Simulation summary

Formula  Space group  Case  Functional  MLIP adsorption energy of OH (MLIP-relaxed structure) [eV]
Hf3Te2  I4/mmm  (001) surface  learned potential, on a structure that it relaxed and DFT didn't  0.69